DFT results

InGaZnO4 with an amorphous structure, O atom (bonded to 1 Ga and 2 Zn; 2.49 Å from the defect) at an O vacancy holding one H (charge +1; as H on metal; the missing O was bonded to 2 Ga and 2 Zn; nearest metals Zn at 1.7 Å, Ga at 1.7 Å, Ga at 2.3 Å, Zn at 2.6 Å and Zn at 3.6 Å) | DFT-r2SCAN (remark: such values missed their lab check; a learned potential made the glass) | ¹⁷O quadrupole coupling C_Q (eQV_zz/h): 4.27 MHz | asymmetry parameter η of the electric field gradient tensor: 0.77